Relaxed structures from a DFT study of the Sb vacancy at the Al core of the 30° Shockley partial in AlSb (F-43m)

They can include metastable forms and reference structures, such as a clean host or a free molecule. Learned potentials proposed many of the starting structures, and made any amorphous part.

The defect in the perfect supercell (Al288Sb287, charge +1), relaxed in r2SCAN:
575
Lattice="22.7057 -21.4071 0 22.7057 21.4071 0 0 0 17.4789" pbc="T T T"
Sb 22.705 -18.734 -0.001
Al 25.23 -17.84 -0.002
Sb 17.661 -15.166 -0.001
Sb 25.232 -15.163 -0.001
Al 20.184 -14.273 0
Al 27.755 -14.272 -0.001
Sb 12.616 -11.596 0
Sb 20.185 -11.596 0.001
Al 15.139 -10.703 0.001
Al 22.707 -10.704 0.001
Al 30.287 -10.731 0.002
Sb 30.227 -8.05 -0.001
Sb 15.139 -8.027 0.001
Sb 22.712 -8.028 0.002
Al 10.091 -7.136 0
Al 17.662 -7.134 0.002
Al 25.234 -7.132 0.002
Sb 10.091 -4.459 0
Sb 17.659 -4.457 0.001
Sb 25.225 -4.459 0.006
Sb 32.803 -4.409 -0.001
Al 5.045 -3.567 -0.001
Al 12.613 -3.566 0
Al 20.181 -3.567 0.003
Al 27.742 -3.562 0.009
Al 35.35 -3.571 0.002
Sb 5.046 -0.889 -0.001
Sb 12.613 -0.888 -0.001
Sb 20.182 -0.891 0.001
Sb 27.749 -0.89 0.006
Al 15.134 0.006 -0.001
Al 22.704 0.001 0.003
Al 30.273 -0.007 0.002
Al 37.845 -0.005 -0.001
Sb 7.571 2.685 -0.002
Sb 22.706 2.676 0
Sb 30.277 2.668 0.002
Sb 37.844 2.67 -0.002
Al 25.228 3.567 0.002
Al 32.798 3.566 0.001
Al 40.367 3.565 -0.001
Sb 25.23 6.243 -0.001
Sb 32.799 6.241 0
Al 27.754 7.132 0
Al 35.322 7.135 0
Sb 27.753 9.808 -0.001
Al 30.276 10.702 -0.001
Sb 30.273 13.378 -0.001
Al 32.608 -7.003 0.336
Sb 13.858 6.289 2.15
Al 21.447 -17.839 2.184
Sb 21.447 -15.163 2.184
Sb 29.01 -15.165 2.186
Al 16.401 -14.272 2.184
Al 23.97 -14.272 2.185
Sb 16.401 -11.596 2.185
Sb 23.972 -11.595 2.185
Sb 31.529 -11.601 2.196
Al 11.354 -10.704 2.185
Al 18.924 -10.702 2.186
Al 26.495 -10.707 2.188
Sb 11.354 -8.027 2.186
Sb 18.925 -8.026 2.187
Sb 26.486 -8.031 2.192
Sb 34.086 -8.047 2.237
Al 13.877 -7.135 2.187
Al 21.448 -7.135 2.188
Al 28.998 -7.124 2.225
Al 36.601 -7.119 2.167
Sb 6.306 -4.46 2.183
Sb 13.875 -4.458 2.186
Sb 21.444 -4.459 2.189
Sb 29.005 -4.454 2.196
Sb 36.584 -4.452 2.196
Al 8.829 -3.566 2.184
Al 16.397 -3.564 2.187
Al 23.964 -3.566 2.193
Al 31.52 -3.558 2.225
Al 39.11 -3.562 2.187
Sb 1.257 -0.895 2.183
Sb 8.829 -0.888 2.183
Sb 16.397 -0.887 2.184
Sb 23.966 -0.892 2.189
Sb 31.538 -0.888 2.192
Sb 39.105 -0.889 2.186
Al 3.781 -0.003 2.183
Al 11.351 0.006 2.182
Al 18.921 0.001 2.186
Al 26.488 0.001 2.192
Al 34.065 -0.003 2.188
Al 41.63 0.002 2.185
Sb 3.782 2.674 2.184
Sb 11.351 2.686 2.18
Sb 18.921 2.677 2.182
Sb 26.491 2.675 2.188
Sb 34.061 2.672 2.184
Sb 41.629 2.676 2.184
Al 6.305 3.565 2.185
Al 13.865 3.598 2.166
Al 21.445 3.567 2.185
Al 29.015 3.563 2.188
Al 36.584 3.566 2.184
Sb 21.445 6.243 2.181
Sb 29.016 6.239 2.186
Sb 36.584 6.242 2.184
Al 8.825 7.129 2.188
Al 16.394 7.141 2.171
Al 23.969 7.134 2.184
Al 31.538 7.134 2.186
Sb 16.391 9.817 2.168
Sb 23.967 9.81 2.181
Sb 31.537 9.81 2.185
Al 11.343 10.679 2.166
Al 18.915 10.706 2.171
Al 26.491 10.7 2.183
Sb 18.874 13.381 2.15
Sb 26.487 13.377 2.182
Al 21.414 14.27 2.166
Al 29.011 14.271 2.183
Sb 21.434 16.944 2.179
Al 23.962 17.836 2.181
Sb 22.706 -18.732 4.37
Al 25.228 -17.841 4.37
Sb 17.663 -15.162 4.37
Sb 25.228 -15.165 4.371
Al 20.186 -14.27 4.37
Al 27.749 -14.276 4.372
Sb 12.617 -11.596 4.37
Sb 20.187 -11.594 4.37
Sb 27.748 -11.599 4.375
Al 15.14 -10.702 4.371
Al 22.71 -10.704 4.372
Al 30.267 -10.71 4.382
Sb 15.142 -8.026 4.372
Sb 22.71 -8.028 4.375
Sb 30.271 -8.032 4.392
Al 10.089 -7.136 4.37
Al 17.666 -7.133 4.374
Al 25.23 -7.133 4.385
Al 32.781 -7.124 4.423
Sb 10.089 -4.459 4.369
Sb 17.66 -4.456 4.373
Sb 25.228 -4.46 4.378
Sb 32.801 -4.455 4.392
Sb 40.366 -4.459 4.369
Al 5.042 -3.57 4.368
Al 12.612 -3.565 4.369
Al 20.184 -3.567 4.375
Al 27.746 -3.564 4.389
Al 35.324 -3.558 4.382
Sb 5.042 -0.894 4.368
Sb 12.611 -0.887 4.367
Sb 20.183 -0.891 4.372
Sb 27.752 -0.891 4.378
Sb 35.323 -0.888 4.375
Sb 42.889 -0.892 4.369
Al 0.001 0 4.369
Al 7.566 -0.002 4.369
Al 15.131 0.013 4.363
Al 22.706 -0.001 4.376
Al 30.274 -0.002 4.385
Al 37.848 0.004 4.372
Sb 7.566 2.675 4.369
Sb 15.128 2.694 4.353
Sb 22.706 2.675 4.371
Sb 30.278 2.672 4.374
Sb 37.846 2.678 4.37
Al 10.088 3.566 4.368
Al 17.656 3.571 4.363
Al 25.23 3.566 4.374
Al 32.801 3.565 4.372
Al 40.369 3.57 4.37
Sb 10.09 6.243 4.369
Sb 17.655 6.247 4.357
Sb 25.23 6.242 4.37
Sb 32.8 6.241 4.37
Al 12.61 7.137 4.359
Al 20.18 7.138 4.361
Al 27.755 7.129 4.373
Al 35.323 7.135 4.37
Sb 12.614 9.815 4.353
Sb 20.178 9.814 4.356
Sb 27.753 9.806 4.369
Al 15.138 10.702 4.356
Al 22.703 10.704 4.362
Al 30.275 10.702 4.369
Sb 15.134 13.378 4.353
Sb 22.686 13.38 4.353
Sb 30.271 13.378 4.369
Al 17.658 14.273 4.359
Al 25.216 14.269 4.361
Sb 25.223 16.945 4.366
Al 20.184 17.841 4.368
Al 36.584 -7.13 6.541
Sb 18.917 2.679 6.549
Al 13.873 3.569 6.548
Sb 13.875 6.245 6.543
Sb 21.441 6.246 6.548
Al 16.398 7.134 6.545
Sb 16.4 9.81 6.538
Sb 23.964 9.812 6.548
Al 11.349 10.699 6.541
Al 18.923 10.703 6.544
Sb 18.92 13.379 6.543
Sb 26.477 13.378 6.55
Al 21.443 14.271 6.547
Al 21.446 -17.839 6.555
Sb 21.445 -15.163 6.555
Sb 29.011 -15.166 6.555
Al 16.402 -14.269 6.555
Al 23.968 -14.272 6.556
Sb 16.403 -11.594 6.556
Sb 23.968 -11.596 6.558
Sb 31.535 -11.6 6.558
Al 11.354 -10.704 6.555
Al 18.926 -10.701 6.557
Al 26.489 -10.706 6.561
Sb 11.353 -8.027 6.554
Sb 18.932 -8.025 6.56
Sb 26.495 -8.03 6.569
Sb 34.065 -8.032 6.59
Al 13.876 -7.134 6.555
Al 21.458 -7.135 6.567
Al 29.011 -7.133 6.581
Sb 6.302 -4.462 6.553
Sb 13.874 -4.456 6.555
Sb 21.448 -4.459 6.561
Sb 29.015 -4.461 6.569
Sb 36.586 -4.458 6.558
Al 8.826 -3.57 6.554
Al 16.395 -3.559 6.555
Al 23.97 -3.569 6.567
Al 31.534 -3.567 6.581
Al 39.109 -3.563 6.553
Sb 1.261 -0.893 6.554
Sb 8.827 -0.893 6.554
Sb 16.392 -0.88 6.551
Sb 23.97 -0.894 6.561
Sb 31.541 -0.895 6.568
Sb 39.107 -0.89 6.555
Al 3.784 -0.002 6.554
Al 11.349 -0.001 6.554
Al 18.918 0.003 6.554
Al 26.492 -0.003 6.567
Al 34.062 0.003 6.561
Al 41.63 0.002 6.554
Sb 3.783 2.674 6.555
Sb 11.35 2.676 6.553
Sb 26.493 2.672 6.56
Sb 34.062 2.676 6.558
Sb 41.629 2.677 6.555
Al 6.305 3.564 6.554
Al 21.441 3.57 6.553
Al 29.019 3.555 6.566
Al 36.585 3.57 6.556
Sb 29.017 6.233 6.559
Sb 36.585 6.245 6.555
Al 8.827 7.13 6.554
Al 23.965 7.136 6.552
Al 31.538 7.132 6.556
Sb 31.537 9.809 6.554
Al 26.489 10.701 6.551
Al 29.004 14.269 6.552
Sb 21.443 16.947 6.552
Al 23.967 17.838 6.553
Sb 22.706 -18.731 8.74
Al 25.229 -17.841 8.74
Sb 17.664 -15.162 8.741
Sb 25.229 -15.164 8.74
Al 20.187 -14.269 8.741
Al 27.75 -14.274 8.74
Sb 12.616 -11.597 8.74
Sb 20.187 -11.593 8.742
Sb 27.754 -11.598 8.743
Al 15.139 -10.703 8.74
Al 22.71 -10.702 8.745
Al 30.275 -10.711 8.745
Sb 15.139 -8.026 8.74
Al 10.088 -7.136 8.739
Al 17.662 -7.132 8.741
Sb 10.089 -4.459 8.739
Sb 17.658 -4.454 8.739
Sb 40.367 -4.459 8.736
Al 5.043 -3.57 8.739
Al 12.611 -3.566 8.74
Al 20.181 -3.566 8.743
Al 35.328 -3.566 8.745
Sb 5.043 -0.894 8.74
Sb 12.611 -0.888 8.74
Sb 20.18 -0.89 8.739
Sb 35.324 -0.893 8.742
Sb 42.889 -0.892 8.739
Al 0.001 0 8.739
Al 7.566 -0.002 8.739
Al 15.132 0.008 8.74
Al 22.703 0.002 8.742
Al 37.846 0.003 8.74
Sb 7.567 2.674 8.739
Sb 15.131 2.688 8.74
Sb 22.704 2.677 8.738
Sb 37.846 2.677 8.74
Al 10.088 3.566 8.738
Al 17.658 3.568 8.736
Al 25.227 3.568 8.741
Al 32.799 3.564 8.744
Al 40.369 3.57 8.74
Sb 10.09 6.242 8.737
Sb 17.659 6.243 8.73
Sb 25.228 6.244 8.737
Sb 32.799 6.24 8.741
Al 12.613 7.131 8.728
Al 20.182 7.136 8.735
Al 27.752 7.132 8.739
Al 35.322 7.134 8.741
Sb 12.622 9.805 8.713
Sb 20.183 9.812 8.73
Sb 27.751 9.809 8.737
Al 15.142 10.7 8.722
Al 22.706 10.704 8.735
Al 30.274 10.702 8.738
Sb 15.146 13.374 8.713
Sb 22.693 13.379 8.739
Sb 30.27 13.378 8.737
Al 17.664 14.274 8.728
Al 25.22 14.269 8.739
Sb 25.224 16.945 8.739
Al 20.184 17.841 8.737
Sb 22.728 -8.026 8.754
Sb 30.284 -8.035 8.76
Al 25.257 -7.136 8.768
Al 32.795 -7.134 8.784
Sb 25.237 -4.462 8.753
Sb 32.808 -4.466 8.761
Al 27.759 -3.573 8.758
Sb 27.757 -0.899 8.753
Al 30.286 -0.027 8.767
Sb 30.282 2.654 8.753
Al 21.447 -17.838 10.925
Sb 21.449 -15.162 10.926
Sb 29.014 -15.164 10.923
Al 16.4 -14.273 10.926
Al 23.972 -14.27 10.927
Sb 16.4 -11.596 10.925
Sb 23.975 -11.593 10.928
Sb 31.542 -11.594 10.927
Al 11.354 -10.704 10.924
Al 18.923 -10.702 10.926
Al 26.497 -10.702 10.929
Sb 11.352 -8.028 10.924
Sb 18.925 -8.025 10.926
Al 13.875 -7.135 10.925
Al 21.448 -7.135 10.929
Al 36.594 -7.142 10.891
Sb 6.305 -4.46 10.924
Sb 13.874 -4.458 10.925
Sb 21.444 -4.459 10.928
Sb 29.027 -4.47 10.948
Sb 36.583 -4.466 10.927
Al 8.828 -3.567 10.925
Al 16.396 -3.564 10.925
Al 23.965 -3.566 10.931
Al 39.102 -3.567 10.918
Sb 1.258 -0.894 10.925
Sb 8.828 -0.889 10.925
Sb 16.395 -0.886 10.924
Sb 23.966 -0.891 10.928
Sb 39.106 -0.893 10.923
Al 3.782 -0.001 10.925
Al 11.351 0.004 10.925
Al 18.919 0.002 10.925
Al 26.488 0.001 10.93
Al 34.06 -0.007 10.928
Al 41.629 0.001 10.923
Sb 3.784 2.675 10.925
Sb 11.351 2.683 10.925
Sb 18.92 2.678 10.921
Sb 26.49 2.675 10.926
Sb 34.06 2.668 10.928
Sb 41.63 2.676 10.925
Al 6.306 3.567 10.923
Al 13.87 3.583 10.927
Al 21.443 3.568 10.923
Al 29.014 3.563 10.928
Al 36.583 3.563 10.926
Sb 21.444 6.244 10.919
Sb 29.015 6.239 10.924
Sb 36.583 6.24 10.926
Sb 13.868 6.268 10.928
Al 8.828 7.138 10.918
Al 16.401 7.132 10.916
Al 23.968 7.135 10.922
Al 31.537 7.134 10.925
Sb 16.407 9.806 10.902
Sb 23.966 9.811 10.921
Sb 31.536 9.81 10.924
Al 11.363 10.694 10.891
Al 18.926 10.702 10.916
Al 26.491 10.702 10.922
Sb 18.897 13.378 10.927
Sb 26.485 13.378 10.923
Al 21.429 14.27 10.927
Al 29.01 14.271 10.924
Sb 21.437 16.945 10.924
Al 23.963 17.837 10.925
Sb 26.543 -8.027 10.956
Sb 34.084 -8.045 10.969
Al 29.084 -7.139 10.975
Al 31.563 -3.634 10.975
Sb 31.554 -0.943 10.956
Sb 22.707 -18.732 13.11
Al 25.231 -17.838 13.11
Sb 17.661 -15.167 13.11
Sb 25.235 -15.162 13.111
Al 20.184 -14.273 13.11
Al 27.758 -14.269 13.109
Sb 12.616 -11.596 13.109
Sb 20.185 -11.596 13.111
Sb 27.759 -11.593 13.112
Al 15.138 -10.703 13.11
Al 22.708 -10.704 13.111
Al 30.276 -10.698 13.112
Sb 15.138 -8.027 13.11
Sb 22.713 -8.028 13.113
Al 10.09 -7.136 13.109
Al 17.661 -7.133 13.111
Al 25.235 -7.135 13.114
Sb 10.09 -4.459 13.109
Sb 17.658 -4.457 13.11
Sb 25.227 -4.46 13.115
Sb 40.353 -4.465 13.105
Al 5.045 -3.567 13.109
Al 12.613 -3.566 13.11
Al 20.181 -3.566 13.111
Al 27.745 -3.564 13.115
Al 35.315 -3.573 13.111
Sb 5.046 -0.89 13.109
Sb 12.613 -0.888 13.109
Sb 20.181 -0.891 13.11
Sb 27.751 -0.891 13.115
Sb 35.32 -0.901 13.111
Sb 42.884 -0.896 13.109
Al -0.002 -0.001 13.11
Al 7.568 0.004 13.11
Al 15.134 0.006 13.109
Al 22.703 0.001 13.111
Al 30.276 -0.008 13.113
Al 37.843 -0.008 13.109
Sb 7.57 2.683 13.109
Sb 15.134 2.686 13.107
Sb 22.705 2.677 13.108
Sb 30.277 2.668 13.112
Sb 37.843 2.668 13.111
Al 10.091 3.575 13.11
Al 17.66 3.569 13.107
Al 25.228 3.568 13.11
Al 32.798 3.565 13.11
Al 40.366 3.564 13.11
Sb 17.661 6.245 13.103
Sb 25.229 6.243 13.107
Sb 32.799 6.241 13.11
Sb 10.092 6.258 13.105
Al 20.185 7.135 13.104
Al 27.753 7.133 13.109
Al 35.321 7.135 13.109
Al 12.604 7.158 13.12
Sb 20.183 9.811 13.102
Sb 27.752 9.809 13.108
Sb 12.616 9.857 13.095
Al 15.152 10.693 13.082
Al 22.706 10.702 13.106
Al 30.275 10.702 13.108
Sb 15.096 13.362 13.095
Sb 22.697 13.378 13.107
Sb 30.273 13.379 13.108
Al 17.637 14.274 13.12
Al 25.224 14.27 13.108
Sb 25.226 16.947 13.108
Al 20.178 17.837 13.11
Sb 30.407 -8.03 13.173
Sb 32.844 -4.585 13.174
Al 33.03 -7.302 13.328
Al 34.094 -10.43 15.196
Al 36.34 -7.259 15.197
Al 21.438 -17.849 15.294
Sb 21.443 -15.17 15.294
Sb 29.044 -15.124 15.293
Al 16.4 -14.272 15.294
Al 23.966 -14.276 15.294
Sb 16.4 -11.596 15.294
Sb 23.969 -11.598 15.296
Sb 31.606 -11.501 15.284
Al 11.354 -10.704 15.294
Al 18.923 -10.703 15.295
Al 26.491 -10.707 15.292
Sb 11.353 -8.028 15.294
Sb 18.925 -8.026 15.296
Sb 26.501 -8.03 15.297
Al 13.876 -7.135 15.295
Al 21.448 -7.135 15.297
Al 29.017 -7.123 15.271
Sb 36.516 -4.557 15.284
Sb 6.306 -4.46 15.293
Sb 13.875 -4.458 15.294
Sb 21.443 -4.459 15.297
Sb 29.005 -4.455 15.304
Al 8.829 -3.567 15.294
Al 16.396 -3.564 15.295
Al 23.963 -3.565 15.298
Al 31.524 -3.577 15.271
Al 39.067 -3.624 15.29
Sb 1.265 -0.887 15.293
Sb 8.829 -0.889 15.294
Sb 16.396 -0.886 15.294
Sb 23.965 -0.891 15.297
Sb 31.541 -0.903 15.296
Sb 39.078 -0.935 15.293
Al 3.79 0.01 15.293
Al 11.352 0.003 15.294
Al 18.92 0.001 15.295
Al 26.486 0.002 15.298
Al 34.061 -0.002 15.292
Al 41.609 -0.024 15.293
Sb 3.797 2.691 15.294
Sb 11.352 2.683 15.292
Sb 18.921 2.677 15.292
Sb 26.49 2.676 15.296
Sb 34.06 2.672 15.295
Sb 41.618 2.657 15.294
Al 6.323 3.594 15.293
Al 13.872 3.578 15.292
Al 21.444 3.568 15.293
Al 29.014 3.563 15.296
Al 36.583 3.566 15.294
Sb 21.445 6.244 15.29
Sb 29.015 6.239 15.294
Sb 36.583 6.241 15.294
Sb 13.876 6.262 15.288
Al 16.404 7.14 15.287
Al 23.968 7.135 15.293
Al 31.537 7.134 15.294
Al 8.87 7.19 15.29
Sb 16.395 9.815 15.283
Sb 23.968 9.81 15.291
Sb 31.537 9.81 15.293
Al 18.921 10.698 15.286
Al 26.491 10.701 15.293
Sb 18.907 13.374 15.288
Sb 26.486 13.378 15.292
Al 21.437 14.272 15.291
Al 29.011 14.271 15.293
Sb 21.441 16.947 15.292
Al 23.968 17.842 15.293
Al 12.592 7.199 17.435
Sb 12.577 9.918 17.397
Sb 15.026 13.379 17.398
Al 17.595 14.271 17.435
Sb 27.757 -11.595 17.476
Sb 40.348 -4.467 17.474
Sb 35.321 -0.899 17.476
Sb 42.882 -0.898 17.477
Al 7.569 0.005 17.477
Sb 15.135 2.686 17.475
Al 10.092 3.578 17.474
Al 17.66 3.569 17.476
Sb 17.66 6.246 17.472
Sb 10.092 6.264 17.475
Al 20.185 7.135 17.475
Sb 20.182 9.811 17.471
Al 15.129 10.709 17.466
Al 22.706 10.702 17.474
Sb 22.697 13.378 17.474
Al 25.224 14.27 17.477
Sb 25.227 16.947 17.477
Al 20.175 17.834 17.473
Al 22.703 21.404 17.476
